Calculated properties

Crystal; Symmetry; Method; Remark; Energy of formation [eV per atom]
Sb₆TeSe₅; #156; DFT (LDA); doubtful: it includes the strain energy of another functional's geometry; -0.22